Computed values

| Crystal | Symmetry | Case | Method | Remark | Result |
|---|---|---|---|---|---|
| PbGe2Si5 | Pmm2 | at 4 GPa | PBEsol | doubtful | extinction coefficient at 589 nm 1.048 |
| cubic TaRhNi4 | F-43m | (111) biaxial strain, ε = -1% | r²SCAN-L | - | density of states within about 0.2 eV of the Fermi level 1.074 states/eV per atom |
| MgAg2SiSSe3 | Cm | - | r2SCAN | - | formation energy -0.64 eV/atom |
| monoclinic Sr2FeCuO4 | C2/m | external pressure of 4.5 GPa | HSE06 | - | volume 14.3 Å³/atom |
| SrZrTeO6 | P312 | at 3 GPa | HSE06 | - | onset of strong absorption (10 per μm) 5.931 eV; reflectance at 589 nm 8.271 %; refractive index at 589 nm 1.807; extinction coefficient at 589 nm 0.000; refractive index at 193 nm 2.100; extinction coefficient at 193 nm 0.496 |
| rhombohedral barium hexafluororhodate(IV) (BaRhF6) | R-3m | - | SOGGA | - | net magnetic moment 0.12 μB/atom |
| monoclinic Pd4Te3SeBr8 | Cm | - | EV93 | - | calculated band gap 0.61 eV |
| PuF3 | P63/mmc | +1.6% uniaxial strain along [11-20] | PBEsol | - | largest spin moment on one atom 4.408 μB; energy relative to the unstrained cell 1.229 meV/atom; uniaxial stress, positive in tension 1.905 GPa |
| rhombohedral Ni3Tl2Se2 | R-3m | - | PBEsol | - | formation energy -0.23 eV/atom |
| AgZnTe2 | Amm2 | - | BEEF-vdW | doubtful: it includes the strain energy of another functional's geometry | energy relative to the I-42d order -4.499 meV/atom |
| rhombohedral ZrTi2MoN4 | R3m | (0001)-plane biaxial strain: -1.5%, cell clamped out of plane | PBEsol | doubtful: the average over energy may be far from the value at the Fermi level itself, and can even change the other way | density of states within about 0.2 eV of the Fermi level 0.423 states/eV per atom |
| orthorhombic Pt2Al | Pnma | (100) biaxial strain, ε = +1% | r2SCAN | - | longest distance from Al to its first shell of neighbours 2.932 Å; strain normal to the (100) plane -0.970 % |
| triclinic C8H10ClN3O | P-1 | - | rVV10 | - | lowest optical phonon at the zone centre (negative if imaginary) 44.36 cm⁻¹ |
| Ag7Pt | C2/m | - | EAM (force field) | - | volume 16.5 Å³/atom |
| monoclinic C12H9NOS2 | P21/c | - | HSE06+D3 | - | calculated band gap 3.64 eV |
| ZnGaSbS | R3m | - | PET-OMat-S (machine-learned potential) | - | lowest optical phonon at the zone centre (negative if imaginary) 53.23 cm⁻¹ |